Task: estimate the r²SCAN result for ordered Ba₀.₂₅Sr₀.₇₅LaNSe [P1, No. 1].
Answer: electron effective mass 0.53 m_e

Q: What does LAK give for Al₄PN₃ [Pm3̄m, No. 221]?
A: The electron effective mass is 0.28 m_e.

Q: What does HISS+SOC give for Hf₂RuPdBi₂ [I4̄2d, No. 122]?
A: The electron effective mass is 0.25 m_e.

Q: What does HSE06 give for Fr₂SbAs₂ [C2/m, No. 12] (remark: doubtful)?
A: The electron effective mass is 0.46 m_e.

Task: estimate the HISS result for BeCdSSe [P3m1].
Answer: electron effective mass 0.21 m_e

Q: What does PBEsol give for TlLaCu₂Cl₆ [R3̄, No. 148] (remark: doubtful)?
A: The electron effective mass is 6.51 m_e.

Q: What does r²SCAN give for BaAl₂S₄ [Cccm, No. 66]?
A: The electron effective mass is 0.69 m_e.

Task: estimate the r²SCAN result for ordered Li₂Ba₀.₅Sr₀.₅O₂ [C2/m, No. 12] (remark: doubtful).
Answer: electron effective mass 0.87 m_e

Q: What does rev-vdW-DF2 give for Y₂S₂Se [Immm, No. 71]?
A: The electron effective mass is 0.45 m_e.

Task: estimate the PBEsol result for SrCa5O6 [C2/m] (remark: doubtful).
Answer: electron effective mass 0.54 m_e

Task: estimate the r²SCAN result for ordered Sc₀.₂In₀.₄Ga₀.₄N [Cm, No. 8].
Answer: electron effective mass 0.21 m_e

Q: What does r²SCAN give for Mg₂AgGaSe₄ [I4̄2m, No. 121]?
A: The electron effective mass is 0.17 m_e.

Q: What does rVV10 give for a 2D slab of TeSe₂ [C2, No. 5] (1L nanosheet)?
A: The electron effective mass is 0.37 m_e.

Task: estimate the HSE06 result for ordered Hg₀.₂₅Mg₀.₁₂₅Cd₀.₆₂₅Te [Pm, No. 6].
Answer: electron effective mass 0.08 m_e

Q: What does rVV10 give for GeO [Pca2₁, No. 29] (remark: doubtful)?
A: The electron effective mass is 0.91 m_e.

Task: estimate the r²SCAN result for ordered Cd₀.₇₅Hg₀.₂₅Se [Amm2, No. 38].
Answer: electron effective mass 0.05 m_e

Q: What does r²SCAN give for ordered MgAl₁.₅Ga₀.₅GeN₄ [Cm, No. 8]?
A: The electron effective mass is 0.23 m_e.

Q: What does rVV10 give for a 2D slab of Sn₃S₅Se [P31m, No. 157] (number of layers: 2)?
A: The electron effective mass is 0.40 m_e.

Q: What does WC give for K₂MgGeSe₄ [I4̄2m, No. 121]?
A: The electron effective mass is 0.55 m_e.

Q: What does PBEsol give for ZnGa₂S₂Se₂ [P1, No. 1]?
A: The electron effective mass is 0.17 m_e.

Q: What does optB88-vdW give for ordered AlP₀.₂₅As₀.₂₅Sb₀.₅ [P3m1, No. 156]?
A: The electron effective mass is 0.21 m_e.

Task: estimate the MS-B86bl result for ordered Cd₀.₆Zn₀.₄Se₀.₄Te₀.₆ [Imm2, No. 44].
Answer: electron effective mass 0.08 m_e

Q: What does r²SCAN+rVV10 give for Ca₃SiO₄Br₂ [P1̄, No. 2]?
A: The electron effective mass is 0.39 m_e.

Q: What does PBEsol give for YLuCl₆ [Fm3̄m, No. 225] (remark: doubtful)?
A: The electron effective mass is 0.64 m_e.